isolated slab with 6 metal-atom layers built from bulk P21/c Hf0.5Zr0.5O2 in the (001) orientation, layered Hf/Zr ordering, 2 adsorbed HF per face, 27 Å² surface cell / r2SCAN+rVV10 (remark: not checked against measurements; sensitive to the arrangement of H) / percentage change from bulk in the separation of cation layers 1 and 2 (labelled from the surface whose vacuum level is higher): 0.6 % / percentage change from bulk in the separation of cation layers 2 and 3 (labelled from the surface whose vacuum level is higher): 0.0 % / percentage change from bulk in the separation of cation layers 3 and 4 (labelled from the surface whose vacuum level is higher): 0.0 % / percentage change from bulk in the separation of cation layers 4 and 5 (labelled from the surface whose vacuum level is higher): -0.2 % / percentage change from bulk in the separation of cation layers 5 and 6 (labelled from the surface whose vacuum level is higher): 1.1 %